Calculated properties

* trigonal ordered PbS0.5Te0.5(11-20) (P3m1), 4.3 Å thin film: HSE06@PBE IP 5.1 eV
* B3 AlP(1 1 0), 5.8 Å thin film: LDA IP 5.9 eV